Computed values

crystal & symmetry & case & functional & result \\
\hline
ZnIn$_{2}$Sb$_{2}$Te & P3m1, No. 156 & - & r²SCAN+rVV10 & compression modulus 41 GPa \\
hexagonal NiSb & - & - & r²SCAN+rVV10 & total magnetic moment per atom 0.00 μ_B/atom \\
V$_{5}$Rh$_{3}$ & P$\bar{4}$m2, No. 115 & (211) facet & r²SCAN & E$_{surf}$ 2.66 J/m2 \\
Cr$_{4}$CH$_{3}$ & Pm$\bar{3}$m, No. 221 & - & r²SCAN & formation energy from the elements -0.04 eV atom⁻¹ \\
CuIn$_{2}$AsS$_{2}$ & I$\bar{4}$m2, No. 119 & - & HSE06 with spin-orbit coupling & minimum direct gap minus fundamental gap from HSE06 with spin-orbit coupling 0.00 eV; decrease in the HSE06 bandgap on including SOC 0.01 eV \\
FeO & C2/c, No. 15 & - & r²SCAN+U & J$_{s}$ 0.00 T; energy of the lowest non-ferromagnetic order relative to the ferromagnetic state -26 meV per magnetic atom \\
Y$_{2}$Cr$_{2}$O$_{7}$ & I4$_{1}$/a, No. 88 & bands: r2scan, kelvin: 600 & r²SCAN+DMFT on the frontier bands at 600 K & z component of the instantaneous local moment in frontier-band DMFT 1.99 Bohr magnetons \\
Ni$_{2}$GaSiS$_{4}$ & I$\bar{4}$, No. 82 & - & r²SCAN+rVV10 & max. atomic moment 0.59 Bohr magnetons; J$_{s}$ 0.09 T; abs((N_↑ − N_↓)/(N_↑ + N_↓)) at E$_{F}$ 100 %; energy of the lowest non-ferromagnetic order relative to the ferromagnetic state 8 meV per magnetic atom \\
Rb2C2 & P-62m & - & r²SCAN & formation energy from the elements 0.19 eV atom⁻¹ \\
SrMgPF & R-3m & - & r²SCAN & mass per unit volume 3.26 g cm⁻³; signed distance to the hull of all other phases (positive above) 27 meV/atom; cohesion energy 4.23 eV atom⁻¹ \\
BaSrCrRuO$_{6}$ & P3m1, No. 156 & - & r²SCAN & calculated minimum direct band gap 0.65 eV \\
InRhO2(OH)2 & Pm & - & r²SCAN+rVV10 & total magnetic moment per atom 0.00 μ_B/atom \\